Q: What does PBEsol give for tetragonal Ti2CrIr2NiIn2 (P-4m2, tetragonal)?
A: The density is 11.39 g/cm³, the mean nearest-neighbour (NN) spacing is 2.674 Å, the a-axis lattice constant is 4.396 Å, the cell parameter along the c axis is 6.189 Å and the mean distance d_avg of the 8 nearest atoms from the In site is 2.688 Å.

Experiment gives MoSe2 (2H, P63/mmc) a density of 6.9 g/cm³.
Q: What does rev-vdW-DF2 give for rhombohedral molybdenum selenide MoSe2 (R-3m, rhombohedral)?
A: The density is 7.016 g/cm³, the mean nearest-neighbour (NN) spacing is 2.558 Å, the a-axis lattice constant is 3.278 Å, the cell parameter along the c axis is 38.74 Å and the mean distance d_avg of the 6 nearest atoms from the Mo site is 2.558 Å.

Q: What does HSE06 give for cubic lithium zirconium iridium silicide LiZrIrSi (F-43m, cubic)?
A: The density is 9.048 g/cm³, the mean nearest-neighbour (NN) spacing is 2.668 Å, the a-axis lattice constant is 6.160 Å and the mean distance d_avg of the 8 nearest atoms from the Zr site is 2.668 Å.

Task: estimate the PBEsol result for orthorhombic EuPt intermetallic (Cmcm, orthorhombic).
Answer: density 12.50 g/cm³, mean nearest-neighbour (NN) spacing 2.899 Å, a-axis lattice constant 3.932 Å, unit-cell edge length b 10.81 Å, cell parameter along the c axis 4.336 Å and mean distance d_avg of the 9 nearest atoms from the Pt site 2.978 Å

Q: What does r²SCAN+D3(BJ) give for rhombohedral In2SSe2 (R3m, rhombohedral)?
A: The density is 5.720 g/cm³, the mean nearest-neighbour (NN) spacing is 2.653 Å, the a-axis lattice constant is 3.904 Å, the cell parameter along the c axis is 27.69 Å and the mean distance d_avg of the 6 nearest atoms from the In site is 2.756 Å.

Task: estimate the HSE06 result for triclinic Ag2ScAlSTe3 (P1, triclinic).
Answer: density 4.905 g/cm³, mean nearest-neighbour (NN) spacing 2.509 Å, a-axis lattice constant 6.216 Å, unit-cell edge length b 6.254 Å, cell parameter along the c axis 7.477 Å and mean distance d_avg of the 4 nearest atoms from the Sc site 2.711 Å

Task: estimate the r2SCAN result for tetragonal Mg4CoCu3 intermetallic (P4/mmm, tetragonal).
Answer: density 4.795 g/cm³, mean nearest-neighbour (NN) spacing 2.686 Å, a-axis lattice constant 4.409 Å, cell parameter along the c axis 6.177 Å and mean distance d_avg of the 8 nearest atoms from the Co site 2.680 Å

Task: estimate the r2SCAN result for monoclinic Sr2GeTe4 (P2_1/m, monoclinic).
Answer: density 5.033 g/cm³, mean nearest-neighbour (NN) spacing 2.808 Å, a-axis lattice constant 7.617 Å, unit-cell edge length b 7.663 Å, cell parameter along the c axis 8.976 Å and angle between the a and c axes of the conventional cell 107.2 degrees

Q: What does r2SCAN give for Ag2ZnGeSe3Te (Cm)?
A: The density is 5.699 g/cm³, the mean nearest-neighbour (NN) spacing is 2.493 Å, the a-axis lattice constant is 8.235 Å, the unit-cell edge length b is 8.045 Å, the cell parameter along the c axis is 7.521 Å and the angle between the a and c axes of the conventional cell is 122.9 degrees.

Task: estimate the PBEsol result for orthorhombic MnCo3Ni2 intermetallic (Amm2, orthorhombic).
Answer: density 9.435 g/cm³, mean nearest-neighbour (NN) spacing 2.414 Å, a-axis lattice constant 3.930 Å, unit-cell edge length b 2.446 Å, cell parameter along the c axis 12.79 Å and mean distance d_avg of the 12 nearest atoms from the Mn site 2.430 Å

Task: estimate the r2SCAN result for monoclinic Nb3RhCo4Ir4 intermetallic (P2/m, monoclinic).
Answer: density 14.20 g/cm³, mean nearest-neighbour (NN) spacing 2.606 Å, a-axis lattice constant 5.341 Å, unit-cell edge length b 3.784 Å, cell parameter along the c axis 8.449 Å and angle between the a and c axes of the conventional cell 108.2 degrees

Task: estimate the r2SCAN result for rhombohedral copper niobium selenide CuNbSe3 (R-3, rhombohedral).
Answer: density 6.292 g/cm³, mean nearest-neighbour (NN) spacing 2.510 Å, a-axis lattice constant 6.382 Å, cell parameter along the c axis 17.66 Å and mean distance d_avg of the 3 nearest atoms from the Se site 2.563 Å